DFT results

With DFT (r2SCAN), we obtain for an additional tantalum atom in the amorphous SiO2 matrix (defect charge +1, energetically preferred site of each cell, arithmetic mean over cells) (remark: a learned potential made the glass) a Bader charge of Ta of 2.20 e and a N↑ − N↓ of 0.5 Bohr magnetons.
With r2SCAN on r2SCAN+rVV10 geometries, we obtain for a Ta atom (bonded to 5 Cl, and to O of the surface) of intact adsorbed TaCl5 on bare anatase TiO2(101) (coverage 0.86 per nm²) a ground-state Bader charge of Ta of 2.61 e, a Q_Bader of Ta (final state, incl. core-hole charge) of 2.33 e and an adsorbate's uptake of Bader electrons in response to core ionisation (overstates the charge transfer) of 0.34.
Calculations on a surface Ta atom (bonded to 5 N, and to N of the adsorbate; 0.6 Å below the adsorbate-free surface's top heavy atom; one of 2 alike) beside intact adsorbed N2H4 on distorted, bare (100) slab of cubic TaN (adsorbed at an areal density of 0.65/nm²) with r2SCAN on r2SCAN+rVV10 geometries (remark: the thin slab distorts; the surface is metastable, as it has a lower form) yield a ground-state Bader charge of Ta of 1.82 e and a Q_Bader of Ta (final state, incl. core-hole charge) of 1.34 e.
Calculations on a surface Ta atom (bonded to 10 Ta, and to O of the adsorbate; 0.1 Å above the adsorbate-free surface's top heavy atom; one of 3 alike) beside adsorbed atomic O on clean Ta(110) surface (adsorbed at an areal density of 0.81/nm²) with r2SCAN on r2SCAN+rVV10 geometries yield a ground-state Bader charge of Ta of 0.35 e, a Q_Bader of Ta (final state, incl. core-hole charge) of -0.32 e and a range of initial-state Ta 4f7/2 core-level shifts among like atoms (max − min) of 0.06 eV.